Calculated properties

According to MACE-MPA-0 (machine-learned potential), CN4Nb3Ta2 (space group P3m1) has a bulk modulus K of 357 GPa.
According to PBEsol, HfO4Zn2 (space group Cmmm) has an average volume per atom of 11.8 Å^3/atom.
According to HSE06, Cs2ZrSe3 (space group Cmcm) has a theoretical Eg of 2.23 eV.
According to TASK, RbMgAs (space group P4/nmm) has a CBM effective mass of 0.34 m_0.
According to r2SCAN, I4Na2Pb (space group Cmmm) (+2.4% biaxial strain parallel to (001)) (remark: without LO-TO splitting) has a maximum zone-center phonon frequency (no LO-TO splitting) of 151 1/cm.
According to r2SCAN, GaAl3AsSb3 (space group R3m) (+1.5% uniaxial strain along [1-100]) has a theoretical Eg of 0.50 eV.
According to SG4, Ca2RhZn3 (space group R-3m) has a ΔHf of -0.35 eV/atom.
At the r2SCAN level, MnMoTa8 (space group P-1) (pressure: 10 GPa) (remark: without LO-TO splitting) shows a maximum zone-center phonon frequency (no LO-TO splitting) of 261 1/cm.
At the r2SCAN level, In2Al5P7 (space group I-4m2) shows a ΔHf of -0.63 eV/atom.
According to N12-SX, AlS (space group R-3m) (on the lattice of GaS) has a theoretical Eg of 1.99 eV.
At the HSE06 level, ordered Pd2Si0.5Ge0.5 (space group Imma) shows a mean density of states in a window of roughly ±0.4 eV centred on EF of 0.138 states/eV per atom.
At the r2SCAN level, Al5C3N (space group P63mc) (+3% biaxial strain in the (10-10) plane, other dimensions held) shows a theoretical min. direct gap of 1.953 eV.